{"formula": "bare ruthenium(0001)", "case": "reaction C3H7O* → C3H6O + H* at a full inhibitor layer of isopropanol (bound by iPrOH → C3H7O* + ½ H2; 3.8 per nm²), A = 1.57 nm² per cell", "xc": "transition-state theory on r²SCAN+rVV10", "remark": "this method missed its lab check on layers' densities and losses; a higher saddle may lie on the way", "Arrhenius activation energy of the forward reaction at 250 °C [eV]": 0.77, "log10 of the forward Arrhenius prefactor in s⁻¹ at 250 °C": 13.3, "log10 of the forward rate constant in s⁻¹ at 250 °C": 5.9, "log10(k_−1/s⁻¹) for the reverse step at 250 °C": 5.6}
{"formula": "Mo(CH3C(CH2)(CH3)N)((CH3)3CN)(N(CH3)2)2 adsorbed on Mo/N-terminated β-Mo2N(001)", "xc": "rev-vdW-DF2", "net charge of the adsorbed species by Bader analysis [e]": -1.75, "ΔΦ upon adsorption (1 adsorbate per 1.62 nm²) [eV]": -0.80, "highest harmonic vibrational frequency of the adsorbate [cm-1]": 3171}
{"formula": "SiO₂(101) (α-cristobalite, 4.9 single silanols/nm²)", "case": "band of the bend of OH bonded to Si (the lower in wavenumber of 2 such; one mode per cell) at the reacting site before the step O-Hf(C5H5)(NMe2)2* → O-HfH(C5H5)(NMe2)* + MeN=CH2 (earlier: HfCp(NMe2)3 binds at O-H and loses NMe2 as HNMe2), in-plane cell area of 1.6 nm²", "xc": "DFT (PBEsol)", "remark": "such values missed their lab check in r2SCAN+rVV10", "harmonic frequency ω [cm-1]": 1095}
{"formula": "bare tungsten(110)", "case": "MoF6 adsorbed on a full inhibitor layer of acetylacetone (enol) (bound by Hacac → C5H7O2* + ½ H2; 2.7 per nm²), 1.48 nm² supercell, gas pressure 10 Pa", "xc": "transition-state theory on rev-vdW-DF2//r²SCAN+rVV10", "remark": "not checked against measurements; each molecule is taken to wait as the bound ion; it binds more strongly between the inhibitors; the adsorbed precursor is ionized, so this holds only at about one per cell; with estimated vibrations", "log10 of the equilibrium site occupancy (fraction of sites) by the intact molecule at 400 °C, neglecting reactions": -3.8}
{"formula": "the reaction MoF6* → MoF5* + F* on Mo(110)", "xc": "harmonic transition-state theory on rev-vdW-DF2", "remark": "this method missed its lab check on barriers; the saddle is mainly another motion than the bond's breaking", "log10(k_rev/s⁻¹) at 300 °C, per site at unit coverages": -8.2, "log10 of the reactive sticking coefficient at 300 °C": 0.0}
{"formula": "the aqueous cleavage of the Si-Sn bond of Si(OH)3-SnH3 (a cluster model of SiGeSn) by HF", "case": "3 further explicit waters, etchant at 1 mol/L, associative path", "xc": "r²SCAN-D4/SMD//B3LYP-D4", "remark": "this method missed its lab check; the change with temperature is unreliable", "base-10 logarithm of the per-bond Eyring rate in s⁻¹ at 80 °C and an etchant concentration of 1 mol L⁻¹": 4.1}
{"formula": "clean W(110) vs. methylated amorphous SiO₂ as a proxy for SiOCH, with Si-CH₃ and OH densities of 2.8 and 1.4 nm⁻²", "case": "initial uptake of bis(ethylcyclopentadienyl)ruthenium after the inhibitor aniline (100 Pa; a full layer wherever it stays), under 10 Pa of precursor", "xc": "transition-state theory on r²SCAN+rVV10 (no better than guessing on published processes)", "remark": "this method missed its lab check on sticking probabilities; first steps on ideal surfaces, not a film's selectivity; one patch of a glass that a learned potential made; the slab may have a lower form; this approach missed its lab check on selectivity; uptake on SiOCH is rough; uptake on W(110) may be too high", "log10 of the ratio of the uptake rate on W(110) to that on SiOCH at 250 °C": 18.6, "log10 of the ratio of the uptake rate on W(110) to that on SiOCH at 350 °C": 15.5}
{"formula": "monoclinic HfO₂", "case": "vacancy on the O sublattice (V_O), charge -1, spin 1/2, on the O site with 4 Hf at a mean 2.20 Å, about C1 symmetry, nucleus: O with 4 Hf at 2.12 to 2.24 Å, 3.91 Å from the atom with the most spin", "xc": "r²SCAN on HSE06 geometries", "remark": "in a test radical the isotropic part was over 25% off the all-electron value", "isotropic hyperfine interaction with the oxygen-17 nucleus [MHz]": -7.76, "A_dip(¹⁷O) (A∥ = A_iso + 2A_dip) [MHz]": -3.99}
{"formula": "interstitial N at the coincidence interface of Al3Sc(111) with Si-terminated 3C-SiC(111)", "case": "area per solute 1.16 nm², supercell with 4:13 surface cells, rotation angle 13.9°, in-plane strains in SiC of 4.1% and 4.1%", "xc": "DFT (PBEsol)", "remark": "not checked against measurements; an idealized interface, with no sites tried inside the SiC", "energy of the solute at its most stable segregation site minus that at an interstitial site in bulk Al₃Sc [eV]": -1.45}
{"formula": "gas-phase dissociative electron attachment e⁻ + SiMe2(NHtBu) → SiMe2 + NHtBu⁻", "xc": "r²SCAN-D4//ωB97X-D3(BJ)", "remark": "not checked against measurements", "thermodynamic threshold (T = 0 K) [eV]": 2.65}
{"formula": "the reaction cyclo[CH2CHCHCHCHCH]* → C6H6* + H* on Si-terminated hexagonal MoSi2(10-11)", "xc": "harmonic transition-state theory on RPBE//rev-vdW-DF2", "base-10 logarithm of the forward reaction rate constant in s⁻¹ at 200 °C": 7.9, "base-10 logarithm of the forward reaction rate constant in s⁻¹ at 300 °C": 9.1, "base-10 logarithm of the forward reaction rate constant in s⁻¹ at 400 °C": 10.0, "log10(k_rev/s⁻¹) at 300 °C, per site at unit coverages": -1.7}
{"formula": "gaseous MoH2Cl3", "case": "name: trichlorodihydridomolybdenum", "xc": "ωB97X-D3(BJ)", "lowest Hirshfeld spin population (Nα − Nβ) on one Cl atom": 0.00, "maximum Hirshfeld spin population on a single Cl atom": 0.08}
{"formula": "gaseous SiF(NH2)", "case": "name: amidofluorosilicon", "xc": "ωB97M-V//ωB97X-D3(BJ)", "remark": "not checked against measurements", "VIE [eV]": 9.80, "IP_ad [eV]": 9.37}
{"formula": "amorphous InGaZnO4 (cooled at 270 K/ps)", "case": "In atom (bonded to 6 O at 2.06 to 2.38 Å), defect-free, quenched sample 1", "xc": "DFT (r2SCAN)", "remark": "such values missed their lab check, which had only other elements; a learned potential made the glass", "¹¹⁵In quadrupolar coupling constant C_Q [MHz]": -190, "EFG tensor asymmetry": 0.65}
{"formula": "the gas-phase reaction Lu(OMe)3 → LuH(OMe)2 + HCHO", "xc": "CCSD(T)//PBE0-D3(BJ)", "remark": "not checked against measurements; the saddle lies below the separated products", "ΔH^‡(298 K), single step [kJ mol⁻¹]": 164.4}
{"formula": "a-InGaZnO (In:Ga:Zn = 1:3:2)", "case": "O atom (bonded to 2 Ga and 2 Zn; 3.81 Å from the defect) at interstitial H (charge -1; as a hydroxyl; nearest metals Ga at 2.4 Å, Zn at 2.5 Å, In at 3.1 Å, Ga at 3.4 Å and Zn at 3.7 Å)", "xc": "DFT (r2SCAN)", "remark": "such values missed their lab check; a learned potential made the glass; it may ionize in a larger cell; metals trap two of the electrons, and in HSE06 such forms are almost never as stable as charge +1", "¹⁷O QCC (C_Q) [MHz]": 3.01, "EFG tensor asymmetry": 0.66}
{"formula": "monoclinic (P21/c) Hf0.5Zr0.5O2 with Al on 6.25% of the cation sites and Ta on 6.25% of the cation sites", "case": "clamped to the polar phase's (001) plane at -2% biaxial strain, in its own lowest orientation, one quasi-random Hf14Zr14Al2Ta2O64 cell", "xc": "r²SCAN+rVV10", "average Bader charge of Al [e]": 2.60, "average Bader charge of Hf [e]": 2.71, "average Bader charge of Zr [e]": 2.67, "average Bader charge of Ta [e]": 3.04, "average Bader charge of O [e]": -1.35}
{"formula": "dissociation CuO(Me-amd)* → CuO* + Me-amd* on the Cu(111) surface", "case": "Me-amd: N,N'-dimethylacetamidinate", "xc": "harmonic transition-state theory on RPBE//rev-vdW-DF2", "base-10 logarithm of the forward reaction rate constant in s⁻¹ at 200 °C": 3.9, "base-10 logarithm of the forward reaction rate constant in s⁻¹ at 300 °C": 5.4, "base-10 logarithm of the forward reaction rate constant in s⁻¹ at 400 °C": 6.5, "log10(k_rev/s⁻¹) at 300 °C, per site at unit coverages": 10.5}
{"formula": "(Si2Ga)≡N• dangling bond near the Si₃N₄/polar Al₀.₂₅Ga₀.₇₅N interfaces", "case": "1.1 Å into the amorphous Si3N4 from interface 1, the metal face, (0001), of Al0.25Ga0.75N against Si3N4, total charge 0, reaction: N-H + H′2 → N-H′ + HH′", "xc": "RPBE", "remark": "one path at one site in one model; an end point may not be fully relaxed; more than one step, with one saddle converged; not checked against measurements", "transition-state energy relative to the isolated neutral passivated site and gas-phase H₂ [eV]": 3.79}
{"formula": "free-standing wz-ZnO(10-10) (bulk space group P6_3mc, thickness of 6 cation layers)", "case": "2 adsorbed NH₃ per face in a 2×1 cell (34 Å²)", "xc": "one-shot HSE06 on r²SCAN+rVV10 orbitals and geometries", "remark": "not checked against measurements; sensitive to the arrangement of H; the k-mesh can miss a band edge", "electron affinity E_vac − EC (bulk EC, avg. of both faces) [eV]": 3.01}
{"formula": "the gas-phase dissociative electron attachment e⁻ + GeF(dmamp) → GeF⁻ + dmamp", "case": "dmamp: 1-dimethylamino-2-methyl-2-propoxo", "xc": "PBE0-D3(BJ)//ωB97X-D3(BJ)", "remark": "not checked against measurements", "thermodynamic threshold (T = 0 K) [eV]": 3.47}
{"formula": "GaAl₇N₈", "sg": "Cm, #8", "case": "Ta at the Al position (Ta_Al), ordered alloy, Wyckoff position 4b, coordinated by 4 N at an average distance of 1.89 Å", "xc": "DD-RSH-CAM", "most positive stable charge state [e]": 2}
{"formula": "the gas-phase reaction Al(C2H5)2Cp → Al(C2H5)(CH2)Cp + CH3", "xc": "a collision-limit estimate on PBE0-D3(BJ) with Lindemann falloff", "remark": "not checked against measurements", "log10 of the upper limit to the rate constant in s⁻¹ at 300 °C in 100 Pa of N₂": -11.8}
{"formula": "amorphous In-Ga-Zn oxide (In:Ga:Zn = 3:2:1)", "case": "O atom (bonded to 2 In and 1 Ga; 2.61 Å from the defect) at an O vacancy (charge +2; the missing O was bonded to 3 In and 1 Ga; nearest metals In at 2.1 Å, In at 2.5 Å, In at 2.5 Å, Ga at 2.8 Å and Ga at 3.7 Å)", "xc": "DFT (r2SCAN)", "remark": "such values missed their lab check; a learned potential made the glass", "¹⁷O QCC (C_Q) [MHz]": 5.91, "EFG tensor asymmetry": 0.34}
{"formula": "the aqueous cleavage of the Zr-N bond of Zr(OH)3-NH2 (a cluster model of the oxidised surface of a nitride of Zr) by F⁻", "case": "3 further explicit waters, etchant at 1 mol/L, a path on which the metal first binds the new group", "xc": "LC-ωPBE-D3(BJ)/SMD//B3LYP-D4", "remark": "this method missed its lab check; includes the metal's uptake of water; the metal may hold too few waters", "G_rel of the reactant complex (RC) at 25 °C, with the infinitely separated reactants set to zero [kJ mol⁻¹]": -76.6, "ΔG of TS1 for Zr-F bond formation at 25 °C with respect to the separate reactants [kJ mol⁻¹]": -38.5, "intermediate free energy referenced to the free reactants (bond not yet broken, entering group other than water bonded to the metal, 25 °C) [kJ mol⁻¹]": -106.5, "G(TS2) − G(separated reactants) for the Zr–N bond-breaking step at 25 °C [kJ mol⁻¹]": -65.9, "relative Gibbs energy of the post-reaction complex (25 °C, separated reactants as zero) [kJ mol⁻¹]": -93.0}
{"formula": "α-Ga₂O₃", "case": "C at the O position (C_O), 1E20 defects/cm3 of charge +4, C shifted off its lattice site (interstitial-like, adjacent vacancy), no phonon scattering by carriers, direction-averaged", "xc": "HSE06 (partly with r²SCAN force constants) + T-matrix and Boltzmann transport", "remark": "the same calculation in r2SCAN missed its lab check on dopants that give free carriers; the defect's scattering is probably a little low", "drop in κ_lat at room temperature [%]": 39, "300 K thermal resistivity rise due to defects [m K/kW]": 43}
{"formula": "CaF2-type NiSi₂", "case": "O diffusing interstitially, path: the lowest for long-range travel", "xc": "DFT (PBEsol)", "remark": "not checked against measurements", "minimum eigenvalue of ΔPij = Pij(saddle) − ⟨Pij(ground state)⟩, averaged over orientations, P being the elastic dipole tensor (positive for expansion) [eV]": -8.3, "middle principal value of the elastic dipole difference between the transition state and the orientational average of the ground state, positive for expansion [eV]": -2.4, "highest principal value of the activation elastic dipole tensor (saddle point minus orientation-averaged ground state, positive for expansion) [eV]": 2.6}
{"formula": "bare amorphous Al2O3", "case": "surface Al atom (bonded to 3 O, and to S of the adsorbate; 0.2 Å below the adsorbate-free surface's top heavy atom) beside intact adsorbed H2S, coverage 0.90 per nm²", "xc": "PBEsol ΔSCF on r²SCAN+rVV10 geometries", "remark": "its lab check passed, but had no case like this; one small patch, and a learned potential made the glass; its calibration, in a metal, may not carry over; at best metastable, as a reacted form is lower", "Al 2p3/2 core-electron binding energy (CEBE) from the adsorbate-free substrate's vacuum level on a scale anchored to one measured line [eV]": 79.29}
{"formula": "the reaction Si2* → 2 Si* on Ni/Si-terminated NiSi(111)", "xc": "rev-vdW-DF2", "remark": "this method missed its lab check; an adsorbate's atoms are at most weakly bonded to each other; the barrier may be far too high, as the path may not begin at the reactant's lowest pose", "activation barrier relative to the adsorbed reactant [eV]": 0.68}
{"formula": "loss of OH from gas-phase HfF₂(OH)₂⁺ to form HfF₂(OH)⁺", "xc": "ωB97M-V//ωB97X-D3(BJ)", "remark": "not checked against measurements", "E_diss at 0 K [eV]": 1.73}
{"formula": "gaseous NiHF", "case": "name: fluorohydridonickel", "xc": "binary-encounter-Bethe (BEB) theory on Hartree-Fock orbitals with an ωB97M-V threshold", "remark": "not checked against measurements; its ionization threshold is unsure; Hartree-Fock's electronic state may differ from DFT's", "total ionization cross section at an incident electron energy of 12 eV [Å²]": 0.0176, "total ionization cross section at an incident electron energy of 15 eV [Å²]": 0.295, "total ionization cross section at an incident electron energy of 20 eV [Å²]": 1.08, "total ionization cross section at an incident electron energy of 30 eV [Å²]": 2.39, "total ionization cross section at an incident electron energy of 50 eV [Å²]": 3.62, "total ionization cross section at an incident electron energy of 70 eV [Å²]": 4.08}
{"formula": "gaseous TaH4", "xc": "ωB97M-V//PBE0-D3(BJ)", "multiplicity of the most stable spin state": 2}